Computed values

LAK on r2SCAN geometries run on amorphous gallium zinc oxide with an atomic Ga:Zn ratio of 2:1, Ga atom (neighbours O at 1.86, 1.91 and 1.92 Å; nearest metal Ga at 2.92 Å; 2.04 Å from the defect) with the most spin in its sphere at an O vacancy holding one H (charge 0; as H on metal; the missing O was bonded to 2 Ga and 1 Zn; nearest metals Ga at 1.8 Å, Ga at 2.0 Å, Zn at 2.4 Å, Ga at 3.6 Å and Ga at 3.6 Å) (remark: a learned potential made the glass; it may ionize in a larger cell; this form is never the stable one in HSE06) finished: net s spin on the atom (in its PAW sphere) = 0.209 electrons, net p spin on the atom (in its PAW sphere) = 0.116 electrons, net d spin on the atom (in its PAW sphere) = -0.005 electrons
r2SCAN+rVV10 on r2SCAN geometries run on additional Ni atom in BPSG containing three B and two P atoms for every 14 Si atoms, charge state -1, EF at midgap, averaged over the lowest-energy site of each cell (remark: not checked against measurements; the glass is a bond-switching model) finished: solution energy (against bulk Ni) = 3.56 eV, solution energy (against a free Ni atom) = -1.28 eV
r2SCAN ΔSCF on r2SCAN+rVV10 geometries run on bare, unpassivated NiSi(010) (space group No. 62, Pnma setting, b shortest), C atom (in C4H9S; bonded to 3 H and C) of reacted BuSH (split into C4H9S (on Si) and H (on Si)), surface coverage 0.89 nm⁻² (remark: its lab check passed, but had no case like this; the thin slab distorts; the surface is metastable, as it has a lower form; other products may be lower; the hole is probably overscreened in this small cell) finished: core-level C 1s binding energy (from the Fermi level, calibrated to one measured line) = 285.07 eV
harmonic transition-state theory on optB88-vdW//rev-vdW-DF2 run on Ir(acac)(CO)2* dissociation on Ir(100) (forming Ir(CO)2* + acac*), acac: acetylacetonate (remark: the same calculation in rev-vdW-DF2 missed its lab check on barriers; it probably has a faster way to split; only an estimate, as no saddle converged) finished: log10 of the forward rate constant in s⁻¹ (200 °C) = 7.7, log10 of the forward rate constant in s⁻¹ (300 °C) = 8.7, log10 of the forward rate constant in s⁻¹ (400 °C) = 9.4, log10 of the backward rate constant in s⁻¹ (300 °C, per site at unit coverages) = 3.8, log10 of the reaction probability per collision from the gas (300 °C) = 0.0
HSE06 on r2SCAN geometries run on amorphous Ga-Zn oxide (Ga:Zn = 1:5), Zn atom (neighbours O at 1.91, 1.92 and 1.98 Å; nearest metal Zn at 2.60 Å; 1.93 Å from the defect) at an O vacancy holding one H (charge 0; as H on metal; the missing O was bonded to 4 Zn; nearest metals Zn at 1.9 Å, Zn at 1.9 Å, Zn at 2.2 Å, Zn at 2.7 Å and Zn at 2.9 Å) (remark: a learned potential made the glass; it may ionize in a larger cell; this form is never the stable one in HSE06) finished: net s spin on the atom (in its PAW sphere) = 0.055 electrons, net p spin on the atom (in its PAW sphere) = 0.051 electrons, net d spin on the atom (in its PAW sphere) = 0.013 electrons
r2SCAN with HSE06 band edges run on YAl3N4 in Cm, no. 8, Re at the Al position, chemically ordered alloy, host site 2a with 4-fold N coordination, d_avg = 1.96 Å, in the growth limit that most favors the defect, μ_Re = 0 eV and μ_Al = -2.23 eV vs. the elements (remark: the host itself is unstable; the chemical potentials are unsure; not checked against measurements) finished: formation energy with Fermi level in mid gap = 2.18 eV
r²SCAN run on Zn diffusion along the coincident-site Cu(111)/Si3N4(0001) heterointerface (β-Si3N4), 9:1 surface unit cells, twist angle 0°, in-plane strain in Si3N4 of -0.3% and -0.3% (remark: this method missed its lab check; an idealized interface; may depend on the cell's width) finished: activation energy in the easiest direction minus the bulk's = -0.25 eV, activation energy in the easiest direction minus the bulk's, plus the segregation energy = -0.37 eV
r²SCAN run on non-crystalline In–Ga–Zn oxide with [In]:[Ga]:[Zn] = 3:1:1, O atom (bonded to 3 In and 1 Ga; 3.71 Å from the defect) at interstitial H (charge +1; as a hydroxyl; nearest metals In at 2.4 Å, Zn at 2.6 Å, In at 2.6 Å, In at 2.9 Å and Ga at 3.0 Å) (remark: not checked against measurements; a learned potential made the glass; without the cell's charged background, about 0.2 eV higher per unit of positive charge; with the core hole its sign may differ) finished: initial-state O 1s binding-energy shift (relative to its element's mean in the defect-free film) = 0.76 eV, initial-state O 1s binding-energy shift (relative to the same atom without the defect) = 0.48 eV
r2SCAN ΔSCF on HSE06 geometries run on Si4O5N2-on-silicon system with (001) substrate orientation, Si atom (bonded to 4 Si at 2.34 to 2.37 Å; 2.6 Å from the defect's centre; 7.5 Å into the Si from the other interface) at interstitial H (charge -1; 7.9 Å into the Si from the interface) in a stack (remark: atoms' shifts narrowly missed their lab check; one small model of the interface; the frozen core made Si's shifts 12% too large in test molecules) finished: core-level Si 2p binding-energy shift (relative to the same atom without the defect) = -0.60 eV
PBEsol ΔSCF on r2SCAN+rVV10 geometries run on bare (-111) surface of monoclinic HfO2, surface Hf atom (bonded to 6 O, and to O of the adsorbate; 1.4 Å below the adsorbate-free surface's top heavy atom; one of 2 alike) beside reacted CF3COOH (split into C2F3O2 (on Hf) and H (on O)), surface coverage 0.76 nm⁻² (remark: its lab check passed, but had no case like this; its calibration, in a metal, may not carry over; other products may be lower; less sure for a transition metal in a compound) finished: core-level Hf 4f7/2 binding energy (from the vacuum level of the adsorbate-free surface, calibrated to one measured line) = 21.26 eV
HSE run on wurtzite GaN in P63mc, interstitial Ta, net spin 1 μB at charge +4 and 0 μB at charge +3, in a metastable form at charge +3 (remark: the same atoms are lower as another defect; such energies were too low in their lab check) finished: vertical emission energy if radiative (electron capture at charge +4) = 0.92 eV, vertical photoionization energy (hole release from charge +4) = 2.29 eV
ωB97X-D3(BJ) run on TS(WO2Cl2 + HCOOH → WO(HCOO)(OH)Cl2, gas-phase addition), reaction step 1 of 2 on the singlet potential energy surface finished: H-O distance (bond that the reaction breaks) = 1.86 Å, H-O Mayer bond order (bond that the reaction breaks) = 0.06, W-O distance (bond that the reaction forms) = 2.00 Å, W-O Mayer bond order (bond that the reaction forms) = 0.80, H-O distance (bond that the reaction forms) = 0.98 Å, H-O Mayer bond order (bond that the reaction forms) = 0.88
RPBE//rev-vdW-DF2 run on dissociation of adsorbed SiH4 into SiH3* and H* on Si-terminated WSi2(112) (tetragonal phase) bearing 4.0 N(CH3)2 per nm², surface cell area 1.24 nm² (remark: not checked against measurements) finished: reaction energy (each species adsorbed separately) = -0.16 eV
r²SCAN run on non-crystalline In–Ga–Zn oxide with [In]:[Ga]:[Zn] = 3:2:1, Ga atom (bonded to 4 O; 3.32 Å from the defect) at interstitial H (charge -1; as H on metal; nearest metals In at 1.9 Å, In at 1.9 Å, Zn at 2.3 Å, In at 2.7 Å and Ga at 3.3 Å) (remark: such values missed their lab check; a learned potential made the glass; usually not the lowest form at this charge; the sign means little, as η is near 1) finished: quadrupole coupling C_Q of ⁷¹Ga = 16.3 MHz, field-gradient asymmetry η = 0.91
r2SCAN+rVV10 on rescaled r2SCAN geometries run on platinum (Pt) in Fm-3m, no. 225, P interstitial, in 1 bar PH3 + 1 bar H2, provided no compound precipitates (remark: not checked against measurements; run without spin, though r2SCAN would give the crystal moments) finished: log10 of the solubility in P atoms per host atom (100 °C) = -5.2, log10 of the solubility in P atoms per host atom (400 °C) = -2.7
r²SCAN run on amorphous indium gallium oxide with an atomic In:Ga ratio of 1:2, O atom (bonded to 4 Ga; 3.60 Å from the defect) at interstitial H (charge +1; as a hydroxyl; nearest metals Ga at 2.3 Å, Ga at 2.7 Å, In at 2.7 Å, Ga at 2.8 Å and Ga at 2.9 Å) (remark: such values missed their lab check; a learned potential made the glass; includes a lasting rearrangement of the glass) finished: quadrupole coupling C_Q of ¹⁷O = -3.58 MHz, field-gradient asymmetry η = 0.69
HSE run on nitrogen vacancy near the Al2SiO5/GaN(0001) interface, 4.1 Å into the GaN from interface 1, the Ga face, (0001), of GaN against Al2SiO5, total charge +2, reaction: H in the N vacancy → the vacancy + H on a nearby anion (remark: one path at one site in one model; not checked against measurements) finished: forward barrier = 2.25 eV, reverse barrier = 1.48 eV, reaction energy (final less initial state) = 0.77 eV
RPBE//rev-vdW-DF2 run on the reaction H2O* → OH* + H* on Mo(110) precovered with 12.5 CO per nm², 1.12 nm² cell (remark: any barrier to entering the layer is left out) finished: energy of the transition state relative to the gas-phase reactant = 1.43 eV
ωB97M-V//ωB97X-D3(BJ) run on gas-phase dissociation AlMe2(iPr-amd)⁻ → AlMe2 + iPr-amd⁻, iPr-amd: N,N'-diisopropylacetamidinato (remark: not checked against measurements; the ion is at best metastable; a dipole-bound anion wouldn't show in this basis) finished: dissociation energy at 0 K = 2.77 eV
r²SCAN run on amorphous gallium zinc oxide with an atomic Ga:Zn ratio of 1:2, O atom (bonded to 4 Zn; 2.78 Å from the defect) at an O vacancy with one H 3.9 Å away (charge -1; as H on metal; the missing O was bonded to 1 Ga and 3 Zn; the metals nearest to the vacant site are Zn at 1.5 Å, Zn at 1.6 Å, Zn at 1.8 Å, Zn at 2.0 Å and Zn at 3.3 Å) (remark: not checked against measurements; a learned potential made the glass; metals trap two of the electrons, and in HSE06 such forms are almost never as stable as charge +1; without the cell's charged background, about 0.2 eV higher per unit of positive charge; with the core hole its sign may differ) finished: initial-state O 1s binding-energy shift (relative to its element's mean in the defect-free film) = -0.31 eV, initial-state O 1s binding-energy shift (relative to the same atom without the defect) = 0.13 eV
LDA run on Pca2₁ ZrO2 with 6.25% Ta on cation sites and 3.12% N on anion sites, no applied stress, one quasirandom Zr30Ta2O62N2 supercell, lowest-energy route found for polarity inversion of 32 f.u., path unconstrained (remark: not checked against measurements) finished: switching barrier = 38.9 meV per formula unit
HSE run on O-deficient site (V_O) with added H close to the a-La2O3/a-SiO2 interface, 1.8 Å into the a-La2O3 from interface 1 (remark: one site in one model; a metastable level; the passivant doesn't stay bonded at the defect; a nearby site is lower; a lower state of another sort isn't counted; includes a wider rearrangement of the stack; an unsure charge correction; this method missed its lab check) finished: transition level above valence band of amorphous La2O3 (+2/+1) = 1.90 eV
HSE run on α-alumina, C at the O position complexed with C at the O position, charge +1, spin 1/2, about C1 symmetry, nucleus: Al with 5 O at 1.84 to 2.02 Å and 1 C at 2.10 Å, 3.0 Å from the atom with the most spin finished: quadrupole coupling eQVzz/h of ²⁷Al = -3.36 MHz, field-gradient asymmetry η = 0.81, net spin on the atom (in its Voronoi cell) = 0.068 electrons, net s spin on the atom (in its PAW sphere) = 0.018 electrons, net p spin on the atom (in its PAW sphere) = 0.025 electrons, net d spin on the atom (in its PAW sphere) = 0.009 electrons
PBEsol ΔSCF on r2SCAN+rVV10 geometries run on hydrogen-passivated Ge(100)-2×1 surface with a single H on every dimer atom, Ru atom (in HO3Ru; bonded to 3 O, and to 2 Ge of the surface) of reacted RuO4 (split into GeHO3Ru (with GeH from the slab, on Ge) and O (on Ge)), surface coverage 0.78 nm⁻² (remark: its lab check passed, but had no case like this; its calibration, in a metal, may not carry over; other products may be lower; less sure, as electrons probably drifted into a level that the hole pulls down; less sure for a transition metal in a compound) finished: core-level Ru 3d5/2 binding energy (from the vacuum level of the adsorbate-free surface, calibrated to one measured line) = 286.49 eV